With r²SCAN, we obtain for Ga5Ge2Bi [R-3m] a cell volume per atom of 25.4 A^3/atom.
Calculations on CaCd11Al12As12S12 [R3m] with r²SCAN+rVV10 yield a cell volume per atom of 23.1 A^3/atom.
With r²SCAN, we obtain for the cesium cobalt oxide Cs2CoO3 [Cmce] a cell volume per atom of 21.6 A^3/atom.
Calculations on K4BN2Cl [P63/mmc] with r²SCAN yield a cell volume per atom of 28.2 A^3/atom.
With r²SCAN, we obtain for Fe2P3O10Cl [Pmn21] a cell volume per atom of 14.3 A^3/atom.
With r²SCAN, we obtain for Ni3Ga2Ge [Imma] a cell volume per atom of 13.8 A^3/atom.
Calculations on the magnesium manganese scandium nitride Mg3MnScN4 [P2/c] with r²SCAN yield a cell volume per atom of 11.9 A^3/atom.
Calculations on the Mg-Mn-Al compound MgMn2Al [Fm-3m] with r²SCAN yield a cell volume per atom of 15.6 A^3/atom.
With r²SCAN+D4, we obtain for C10N2SeF6 [P21] a cell volume per atom of 12.3 A^3/atom.
With r²SCAN+rVV10, we obtain for HoOBr [R-3m] a cell volume per atom of 20.3 A^3/atom.
Calculations on the vanadium copper silicide VCuSi [I4/mmm] with r²SCAN yield a cell volume per atom of 12.6 A^3/atom.
With r²SCAN, we obtain for the lanthanum manganese copper germanide LaMnCuGe2 [I-4m2] a cell volume per atom of 18.9 A^3/atom.